Calculated properties

With HSE06 ΔSCF on r2SCAN+rVV10 geometries, we obtain for a C atom (in C9H17HfN2O3; bonded to H, O and 2 C; one of 2 alike) of the adsorbed product of the step O-Hf(C5H5)(NMe2)2* + O3 → O-Hf(NMe2)2(C5H5O3)* (earlier: HfCp(NMe2)3 binds at O-H and loses NMe2 as HNMe2) on hydroxylated α-cristobalite SiO2(101) (single silanols, 4.9 OH/nm²) (0.61 nm⁻² coverage) (remark: not checked against measurements; the product may have lower forms) a C 1s CLS (zero at C attached to H, 2 C and Hf in gas-phase Hf(C5H5)(NMe2)3) of 1.70 eV.